- orthorhombic PdCo3Si8 (space group Cmmm), neutral vacant Si site (VSi) (next to 4 Co and 6 Si), pure-element reservoirs, 24-atom supercell: DFT-LDA formation energy 2.7 eV
- monoclinic TaNbP2 (space group Pc), neutral vacant P site (VP) (site 1 of 2), pure-element reservoirs, 32-atom supercell: DFT (PBEsol) formation energy 4.6 eV
- Sc6AlInN8 (space group P2/m), neutral H interstitial, 32-atom cell, from the pure elements: DFT (PBE) formation energy 1.0 eV
- orthorhombic TiTaSi4 (space group F222), neutral vacant Ti site (VTi), pure-element reservoirs, 36-atom supercell: r2SCAN meta-GGA (remark: doubtful: it includes the strain energy of another functional's geometry) formation energy 4.1 eV
- trigonal WMoSe2Te2 (space group P3m1), neutral vacant W site (VW), pure-element reservoirs, 24-atom supercell: LAK (remark: doubtful: it includes the strain energy of another functional's geometry) formation energy 3.0 eV
- anti-La2O3-type Mg3Sb2, neutral vacant Mg site (VMg) (7-fold site), -1.5% biaxial (0001) strain, 45-atom supercell, Mg-rich conditions: BLYP (remark: doubtful: it includes the strain energy of another functional's geometry) formation energy 1.2 eV
- rhombohedral HgZnSeTe (space group R3m), neutral Hg on the Se site (HgSe), pure-element reservoirs, 28-atom supercell: WC (remark: doubtful: it includes the strain energy of another functional's geometry) formation energy 3.5 eV
- monoclinic Ba2LaNbO6 (space group C2/m), neutral vacant La site (VLa), pure-element reservoirs, 40-atom supercell: MACE-MPA-0 (machine-learned potential) formation energy 10.6 eV
- tetragonal ZrCuSiAs (space group P4/nmm), neutral vacant Si site (VSi), pure-element reservoirs, 32-atom supercell: DFT (PBEsol) formation energy 2.1 eV
- rhombohedral SnGeSSe (space group R3m), neutral vacant Ge site (VGe), pure-element reservoirs, 28-atom supercell: DFT (PBEsol) formation energy 0.5 eV
- gamma-lithium aluminum oxide, neutral vacant O site (VO), pure-element reservoirs, 32-atom supercell: RPBE+D3 (remark: doubtful: it includes the strain energy of another functional's geometry) formation energy 6.0 eV
- tetragonal HfZrSe4 (space group I-4m2), neutral vacant Se site (VSe) (next to 1 Hf and 2 Zr), pure-element reservoirs, 30-atom supercell: DFT (PBE) formation energy 2.3 eV
- tetragonal TaNbRu6 (space group P4/mmm), neutral vacant Ta site (VTa), pure-element reservoirs, 32-atom supercell: DFT-LDA formation energy 4.8 eV
- tetragonal TiMoCoAl5 (space group P4/mmm), neutral vacant Al site (VAl) (next to 8 Al and 4 Mo), pure-element reservoirs, 32-atom supercell: PET-OMat-S (machine-learned potential) formation energy 2.0 eV
- tetragonal HfZr2TiO8 (space group I-4), neutral Hf on the Zr site (HfZr) (4-fold site), pure-element reservoirs, 24-atom supercell: SevenNet-l3i5 (machine-learned potential) formation energy -0.6 eV
- monoclinic Cu7Zn (space group P2/m), neutral vacant Cu site (VCu) (site 4 of 5), supercell size: 32 atoms, chemical potential limit: Zn-rich: PET-OMAD-S (machine-learned potential) formation energy 1.1 eV